{"compound": "AlN", "system": "nearest-neighbor B_Al–Mg_Al pair, charge +1, spin 1, about Cs symmetry, nucleus: N with 3 Al at 1.89 to 1.92 Å, with the most spin", "method": "PBEsol on HSE06 geometries", "¹⁴N Fermi contact hyperfine constant [MHz]": 9.34, "axial part b of the ¹⁴N hyperfine interaction (A∥ = a_iso + 2b) [MHz]": 15.7, "quadrupolar coupling constant CQ for nitrogen-14 [MHz]": 4.86, "net spin within the atom's Voronoi cell [electrons]": 0.694}